First-principles data

compound, system, functional, remark, result
bare Co(0001) slab, "Cl atom (in Cl3OW; bonded to W) of reacted WOCl4 (split into Cl3OW (on Co) and Cl (on Co)), coverage 1.19 × 10¹⁴ cm⁻²", RPBE ΔSCF on r2SCAN+rVV10 geometries, "its lab check passed, but had no case like this; other products may be lower", "binding energy of the Cl 2p3/2 photoemission line (zero at the Fermi level, calibrated using one measured line) 198.34 eV"
amorphous gallium-zinc oxide (1:2 Ga:Zn), "O atom (bonded to 2 Ga and 2 Zn at 1.90 to 2.09 Å), pristine, quenched model 4", HSE06 on r2SCAN geometries, such values missed their lab check; a learned potential made the glass, ¹⁷O C_Q 2.61 MHz
an extra V atom in amorphous ZrB2, "relaxed from the largest voids, mean over sites", r2SCAN, a learned potential made the glass, q_Bader(V) at the energy minimum 0.70 e; volume enclosed by the zero-flux surfaces around V at its equilibrium site 11.5 Å3; local magnetic moment of V in the relaxed position 0.6 Bohr magnetons; nearest-neighbor distance of V in the relaxed structure 2.14 Å
interstitial H in amorphous InGaZnO4 of low density (5.24 g/cm³), "168-atom sample no. 6, Fermi level at the conduction band minimum, against ½H2", HSE06, a learned potential made the glass; not checked against measurements; includes a lasting rearrangement of the glass, "defect formation energy at the lowest-energy site (q = -1, OH beside two trapped electrons) -0.27 eV"